Calculated properties

Q: What does r2SCAN+rVV10 give for Bi4La3Pd3 (I-43d)?
A: The L* (CIELAB colour) is 72, the redness (a*) is 0.00, the CIELAB b* is -1 and the colour coordinate C* (CIELAB) is 1.

Task: estimate the r2SCAN result for Ca2CdPd2 (Immm).
Answer: L* (CIELAB colour) 78, redness (a*) -4, CIELAB b* 8 and colour coordinate C* (CIELAB) 9

Q: What does r2SCAN+rVV10 give for Cu3GaTe4 (R3m)?
A: The L* (CIELAB colour) is 49, the redness (a*) is 12, the CIELAB b* is -9 and the colour coordinate C* (CIELAB) is 15.

Q: What does r2SCAN+rVV10 give for Ba3Si2N2 (P21/m)?
A: The L* (CIELAB colour) is 61, the redness (a*) is 1, the CIELAB b* is -1 and the colour coordinate C* (CIELAB) is 2.